DFT results

At the r²SCAN+rVV10 level, Au3 Bi4 Gd3 in I-43d, no. 220 shows a Bi 6s orbital occupancy per atom of 1.7, a centroid of the occupied Bi 6s PDOS (E<sub>VBM</sub> = 0) of -10.92 eV, a Bi 6p orbital occupancy per atom of 3.6 and a centroid of the occupied Bi 6p PDOS (E<sub>VBM</sub> = 0) of -2.61 eV.